r²SCAN predicts that Ga3Ti (I4/mmm, no. 139) has a ρλ product along the least favorable axis of 31.8 ×10⁻¹⁶ Ω m².

r²SCAN gives F12HgPd4 (I4/mmm, no. 139) a ρλ product along the least favorable axis of 538 ×10⁻¹⁶ Ω m².